{"compound": "the aqueous cleavage of the Si-Si bond of Si(OH)3-SiH2CH3 (a cluster model of carbon-doped silicon) by F⁻", "system": "3 further explicit waters, etchant at 1 mol/L, an alternative to the lowest path found, associative path", "method": "LC-ωPBE-D3(BJ)/SMD//B3LYP-D4", "remark": "this method missed its lab check", "free energy of activation ΔG_act (25 °C, max. rise from reactants or any prior minimum) [kJ/mol]": 101.7}
{"compound": "non-crystalline Ga-Zn oxide of metal composition Ga:Zn = 1:5", "system": "O atom (of a hydroxyl; neighbours Zn at 1.98 Å (which has 4 O), Zn at 2.07 Å (5 O), Zn at 2.40 Å (5 O); H at 0.977 Å; 0.98 Å from the defect) at interstitial H (charge +1; as a hydroxyl; nearest metals Zn at 2.4 Å, Zn at 2.5 Å, Zn at 2.6 Å, Zn at 2.8 Å and Zn at 2.8 Å)", "method": "LAK ΔSCF on r2SCAN geometries", "remark": "a learned potential made the glass; without the cell's charged background, about 0.2 eV higher per unit of positive charge", "ΔBE(O 1s) relative to the O mean in the defect-free film [eV]": 0.95}
{"compound": "aqueous half-reaction [TiOF(H2O)4]⁺ + e⁻ ⇌ [TiF(OH)2(H2O)3]", "method": "r2SCAN-D4/SMD//B3LYP-D4 with 12 explicit outer waters", "remark": "the method's mean absolute error on like measurements is 0.30 V", "E° vs SHE [V]": -0.83}
{"compound": "rhombohedral lanthanum aluminate", "system": "vanadium incorporated on the Al sublattice, total spin moment of 2 μB in the 0 charge state and 3 μB in the -1 charge state", "method": "HISS + one-dimensional multiphonon theory with HSE06 coupling", "remark": "such values missed their lab check badly, and real capture can be far faster", "direct non-radiative multiphonon capture cross-section for electrons at 300 K, defect initially in charge state 0 [cm²]": 7.7e-17}
{"compound": "gas-phase reaction Cu(iPrNC(CH3)NiPr) + TiCl₄ ⟶ CuCl + Ti(iPrNC(CH3)NiPr)Cl₃", "system": "iPr-amd: N,N'-diisopropylacetamidinate", "method": "ωB97X-D3(BJ)", "r(Cu–Cl) for the bond formed in the first product [Å]": 2.08, "Mayer bond order of the new Cu-Cl bond in the first product": 0.94, "Hirshfeld partial charge on the Cu atom of the first product [e]": 0.42, "new Ti–N bond length in the second product [Å]": 2.01, "Mayer bond order of the new Ti-N bond in the second product": 1.32, "Hirshfeld charge on Ti in the second product [e]": 0.44}
{"compound": "amorphous MgAl2O4", "system": "reaction Mg-O + HF → Mg-F + H-O of one molecule with one Mg-O bond, at one 2.32 Å bond picked as typical, with the attacked Mg bonded to 6 O, and the leaving O to 2 Al and 2 Mg at angles of 84°, 91° and 134° to the bond", "method": "r2SCAN+rVV10", "remark": "this method missed its lab check on reaction energies; a learned potential made the glass; other bonds change too; the search is unsure in glasses with a metal; the molecule falls apart with no barrier", "reaction Gibbs energy at 25 °C and 1 bar partial pressure of each gas [eV]": -0.24, "reaction Gibbs energy at 400 °C and 1 bar partial pressure of each gas [eV]": 0.35, "reaction Gibbs energy at 900 °C and 1 bar partial pressure of each gas [eV]": 1.12}
{"compound": "Al(C₂H₅)₃* → Al(C₂H₅)₂* + C₂H₅* on Cp-precovered (2.5 nm⁻²) Al/Sc-terminated Al₃Sc(111)", "system": "simulation cell of 2.03 nm² in the surface plane", "method": "rev-vdW-DF2", "transition-state Al–C bond length for the bond being broken [Å]": 2.63, "magnitude of the TS imaginary frequency with the slab atoms held fixed [cm⁻¹]": 80, "q_Bader(ads) at the TS [e]": -0.87, "ZPE correction to Ea,fwd [eV]": 0.00}
{"compound": "α-PdCl₂ (110)", "system": "reaction Pd(en)* + 2 Cl* → Pd vacancy + PdCl2(en)(g) (en = ethylenediamine) at a top Pd atom (originally bonded to 4 Cl), lateral cell area of 1.55 nm²", "method": "rev-vdW-DF2//r2SCAN+rVV10", "remark": "not checked against measurements", "energy required for desorption of the etch product [eV]": 3.13}
{"compound": "zinc-blende GaAs", "space_group": "F-43m", "system": "Au on Ga's site, net spin 1 μB at charge -1 and 0 μB at charge -2", "method": "HSE06", "offset ΔQ of the potential energy curve minima for charge states -1 and -2 [amu^½ Å]": 2.45, "max. atomic displacement, -1/-2 [Å]": 0.08}
{"compound": "InAlP2 (P-4m2) with Zn on 12.5% of the In sites (1.4×10²¹ cm⁻³)", "system": "ordered alloy, periodic array of neutral dopants, at the undoped r2SCAN lattice, no spin-orbit coupling", "method": "LAK on r2SCAN geometries", "remark": "the same calculation in HSE06 missed its lab check", "calculated hole-induced band gap change in the pristine host (jellium model, equal carrier density) [eV]": 0.048, "optical effective mass of the undoped host with the same number of holes in a jellium background [m_e]": 0.740, "unscreened plasma energy Ep of the host crystal with the same hole density compensated by jellium instead of dopant ions [eV]": 1.59}
{"compound": "hydrogen-terminated InN(0001) surface", "system": "reaction AlCl3(g) + H* → AlCl2* + HCl(g) (exchange with a surface group; the molecule's Cl atom bonds to the surface group's H atom, and the rest of the molecule stays on the surface) at a surface In atom, θ_H = 0.75 ML, cell area 1.30 nm²", "method": "rev-vdW-DF2//r2SCAN+rVV10", "remark": "not checked against measurements", "adsorption energy prior to reaction, negative for binding [eV]": -1.47, "E(separated products) − E(separated reactants) [eV]": -0.21, "E_rxn with the gaseous product still adsorbed, relative to the separated reactants [eV]": -0.40, "energy cost of desorbing the gaseous product from the surface [eV]": 0.19}
{"compound": "elementary step HCOOH* → COOH* + H* on the Ru(0001) surface precovered by 3.1 Me-amd nm⁻²", "system": "1.59 nm² cell, Me-amd: N,N'-dimethylacetamidinate", "method": "optB88-vdW//rev-vdW-DF2", "remark": "the same calculation in rev-vdW-DF2 missed its lab check on clean surfaces' barriers; it binds differently on the clean surface; the clean surface's cell may differ in width", "ΔΔE_TS (covered − clean, each vs. gas phase) [eV]": 0.43}
{"compound": "gaseous CHClBr2", "system": "name: dibromochloromethane", "method": "binary-encounter-Bethe (BEB) theory on G0W0 levels//ωB97X-D3(BJ)", "remark": "not checked against measurements", "electron ionization (EI) cross-section peak energy [eV]": 65}
{"compound": "SiO₂(101) (α-cristobalite, 4.9 single silanols/nm²)", "system": "band of the O-H stretch of weakly hydrogen-bonded OH bonded to Si (3 modes per cell) at the reacting site after the step O-SiMe3* + Al2Me6 → O-Al2Me5* + SiMe4 (earlier: SiMe3(NMe2) binds at O-H and loses NMe2 as HNMe2), lateral cell size 1.6 nm²", "method": "PBEsol", "remark": "the product may have lower forms", "avg. bond length (stretching bonds) [Å]": 0.981}
{"compound": "α-alumina", "space_group": "No. 167", "system": "Mg(Al)–Ga(Al) pair, charge 0, spin 1/2, about C1 symmetry, nucleus: O with 4 Al at 1.88 to 2.03 Å, 2.48 Å from the atom with the most spin", "method": "HSE06", "atomic p spin population ρp (PAW sphere) [electrons]": 0.131}
{"compound": "gaseous WO2Br2", "system": "name: dibromodioxotungsten", "method": "binary-encounter-Bethe (BEB) theory on G0W0 levels//ωB97X-D3(BJ)", "remark": "not checked against measurements", "rate coefficient for ionization by electron impact (Maxwell–Boltzmann distribution, k_BT_e = 2 eV) [m³/s]": 2.4e-16, "rate coefficient for ionization by electron impact (Maxwell–Boltzmann distribution, k_BT_e = 3 eV) [m³/s]": 2.4e-15, "rate coefficient for ionization by electron impact (Maxwell–Boltzmann distribution, k_BT_e = 5 eV) [m³/s]": 1.8e-14, "rate coefficient for ionization by electron impact (Maxwell–Boltzmann distribution, k_BT_e = 10 eV) [m³/s]": 9.9e-14}
{"compound": "bixbyite indium oxide", "space_group": "No. 206", "system": "N(O)–Ga(In) pair, charge 0, spin 1/2, on the In site with 6 O at a mean 2.19 Å, about C1 symmetry, nucleus: In with 5 O at 2.15 to 2.23 Å and 1 N at 2.18 Å, 2.18 Å from the atom with the most spin", "method": "HSE06", "remark": "the isotropic part lacks core polarization", "¹¹⁵In isotropic hyperfine constant [MHz]": -186, "axial component of the ¹¹⁵In hyperfine tensor, (A∥ − a_iso)/2 [MHz]": -2.22}
{"compound": "In-Ga-Zn oxide (amorphous, 1:3:2 metal atomic ratio)", "system": "O atom (bonded to 1 In, 1 Ga and 2 Zn at 1.88 to 2.13 Å), pristine, quenched model 6", "method": "HSE06 on r2SCAN geometries", "remark": "such values missed their lab check; a learned potential made the glass", "nuclear quadrupole coupling constant C_Q of ¹⁷O [MHz]": 1.94}
{"compound": "non-crystalline Si₃N₄ functionalized with NH₂ at 4.3 groups/nm² and NH at 4.3 groups/nm²", "system": "C atom (in a molecule with no bond to the surface; bonded to H and 2 C; one of 5 alike) of intact adsorbed aniline, surface coverage 0.86 nm⁻²", "method": "r2SCAN ΔSCF on r2SCAN+rVV10 geometries", "remark": "its lab check passed, but had no case like this; one small patch, and a learned potential made the glass; the surface is metastable, as it has a lower form", "C 1s binding energy (referenced to the vacuum level of the adsorbate-free surface, calibrated to one measured line) [eV]": 288.59}
{"compound": "clean (-111)-oriented monoclinic HfO₂ surface", "system": "surface Hf atom (bonded to 6 O, and to S of the adsorbate; 1.4 Å below the adsorbate-free surface's top heavy atom) beside intact adsorbed thiophene, surface coverage 0.76 nm⁻²", "method": "r2SCAN ΔSCF on r2SCAN+rVV10 geometries", "remark": "its lab check passed, but had no case like this; less sure for a transition metal in a compound", "ΔEB(Hf 4f7/2) relative to the substrate line [eV]": 0.09, "initial-state component of the Hf 4f7/2 binding energy shift with respect to the substrate line [eV]": 0.07, "core-hole screening contribution to the Hf 4f7/2 BE shift relative to the substrate signal [eV]": 0.02}
{"compound": "amorphous Ga2O3", "system": "O atom (bonded to 3 Ga; 2.53 Å from the defect) at interstitial H (charge -1; as H on metal; nearest metals Ga at 1.6 Å, Ga at 1.8 Å, Ga at 2.8 Å, Ga at 2.9 Å and Ga at 3.0 Å)", "method": "r2SCAN", "remark": "such values missed their lab check; a learned potential made the glass; usually not the lowest form at this charge", "nuclear quadrupole coupling constant C_Q of ¹⁷O [MHz]": 5.34, "EFG asymmetry parameter η": 0.47}
{"compound": "Pd2Si", "space_group": "P-62m", "system": "Zr on Pd's site, the lowest of the inequivalent sites, rich limits set by the pure elements or spontaneous vacancies, ignoring other compounds", "method": "RPBE on r2SCAN geometries", "remark": "not checked against measurements; the whole cell distorts, so it may depend on the cell's size", "solution energy of Zr under Pd-rich conditions, relative to bulk Zr [eV]": -0.33, "solution energy of Zr under Si-rich conditions, relative to bulk Zr [eV]": -1.32}
{"compound": "a free-standing (001) film of 6 cation layers cut from monoclinic (P21/c) ZrO2", "system": "2×1 cell, bare, doped with 1 Nb for Zr and 1 N for O per 54 Å² cell, dopants in the second cation layer", "method": "r2SCAN+rVV10", "remark": "not checked against measurements", "shortest Nb–N distance [Å]": 1.88, "average change in bond vectors far from the dopants [Å]": 0.02}
{"compound": "non-crystalline In-Ga oxide of metal composition In:Ga = 3:1", "system": "O atom (neighbours Ga at 1.85 Å (which has 5 O), In at 2.05 Å (5 O), In at 2.12 Å (5 O); 2.39 Å from the defect) at an O vacancy (charge +2; the missing O was bonded to 3 In and 1 Ga; nearest metals In at 2.2 Å, Ga at 2.2 Å, In at 2.3 Å, In at 2.5 Å and In at 3.3 Å)", "method": "LAK ΔSCF on r2SCAN geometries", "remark": "not checked against measurements; a learned potential made the glass; the structure isn't a minimum in HSE06; without the cell's charged background, about 0.2 eV higher per unit of positive charge", "ΔBE(O 1s) relative to the O mean in the defect-free film [eV]": 0.48}
{"compound": "CoAl", "space_group": "Pm-3m", "system": "in uniaxial strain normal to (111), lateral lattice held", "method": "r2SCAN", "remark": "run without spin, though a magnetic state lies lower at the highest stress", "strain energy at 1.2% tensile strain [meV per atom]": 1.9, "strain energy at 3% tensile strain [meV per atom]": 11.8, "strain energy at 6% tensile strain [meV per atom]": 43.8, "strain energy at 9% tensile strain [meV per atom]": 90.9, "strain energy at 12% tensile strain [meV per atom]": 149.0, "strain energy at 15% tensile strain [meV per atom]": 214.9}
{"compound": "Ag(111) (clean surface)", "system": "ordered monolayer of the alkyne C14H26 (R-C≡CH → RCC* + ½ H2, R = dodecyl), molecules packed at 4.63 per nm², 1 to a cell", "method": "BEEF-vdW on rev-vdW-DF2 geometries", "remark": "this kind of calculation missed its lab check; such changes were mostly too negative", "WF shift vs. uncoated substrate [eV]": -1.41}
{"compound": "Ga-doped, O-deficient tetragonal ZrO₂ (P42/nmc) with Ga on 6.25% of cation sites and compensating vacancies on 1.56% of O sites", "system": "Zr₃₀Ga₂O₆₃ SQS supercell, one configuration, matched to the polar phase's (111) plane at 0% biaxial strain, own lowest-energy orientation", "method": "HSE06 on r2SCAN+rVV10 geometries", "remark": "not checked against measurements", "highest occupied electronic level measured from that of the polar Pca2_1 film, with energies lined up at the anions [eV]": -0.16, "conduction-band-minimum shift from the polar Pca21 film's value, anion-aligned [eV]": 0.21}
{"compound": "H-saturated Si(100)-2×1 (two H per dimer, one on each Si)", "system": "band of the bend of BH bonded to B and Si (mixed with the torsion of BH2 bonded to B; wag of BH2 bonded to B; the lower in wavenumber of 2 such; one mode per cell) at the reacting site after the step Si-H* + B2H6 → Si-B2H5* + H2, lateral cell size 1.2 nm²", "method": "PBEsol", "remark": "not checked against measurements; the product may have lower forms", "per-cell infrared absorption intensity for light polarized normal to the surface [km/mol]": 0.1}
{"compound": "non-crystalline In-Ga oxide of metal composition In:Ga = 1:5", "system": "O atom (bonded to 3 Ga; 3.08 Å from the defect) at an O vacancy with one H 2.2 Å away (charge -1; as H on metal; the missing O was bonded to 3 Ga; the metals nearest to the vacant site are Ga at 1.5 Å, Ga at 1.6 Å, Ga at 2.2 Å, In at 3.2 Å and Ga at 3.4 Å)", "method": "LAK on r2SCAN geometries", "remark": "such values missed their lab check; a learned potential made the glass; metals trap two of the electrons, and in HSE06 such forms are almost never as stable as charge +1", "nuclear quadrupole coupling constant C_Q of ¹⁷O [MHz]": 4.75}
{"compound": "(10-10) slab in vacuum with 6 cation layers cleaved from bulk wurtzite ZnO (space group P6_3mc)", "system": "2×1 cell, bare faces, 1 gallium in place of zinc and 1 nitrogen in place of oxygen per 34 Å² cell, dopants in the middle layers", "method": "PBEsol on r2SCAN+rVV10 geometries", "remark": "not checked against measurements", "solution energy (taking up β-Ga2O3 and NH3 and giving off wurtzite ZnO and H2O) [eV per Ga]": 1.215, "magnitude of the doping-induced change in the vacuum-level step [eV]": 0.38}
{"compound": "reaction Hf(CH3)2(Cp)* → Hf(CH3)2* + (Cp)* on Si-terminated HfSi(210) (axes b < c < a)", "method": "harmonic transition-state theory on optB88-vdW//rev-vdW-DF2", "remark": "the same calculation in rev-vdW-DF2 missed its lab check on barriers; DFT didn't follow the whole path", "log10 kf(200 °C) in s⁻¹": 0.1, "log10 kf(300 °C) in s⁻¹": 2.5, "log10 kf(400 °C) in s⁻¹": 4.2, "log10(k_rev/s⁻¹) at 300 °C, per site at unit coverages": 8.5}
{"compound": "In-Ga-Zn oxide (amorphous, 3:1:1 metal atomic ratio)", "system": "O atom (neighbours Zn at 1.99 Å (which has 4 O), In at 2.15 Å (5 O), In at 2.15 Å (5 O), In at 2.17 Å (6 O); 2.56 Å from the defect) at an O vacancy (charge 0; the missing O was bonded to 4 In; nearest metals In at 1.8 Å, In at 2.1 Å, In at 2.4 Å, In at 2.6 Å and In at 3.8 Å)", "method": "HSE06 ΔSCF on r2SCAN geometries", "remark": "not checked against measurements; a learned potential made the glass", "ΔBE(O 1s) relative to the O mean in the defect-free film [eV]": 0.10}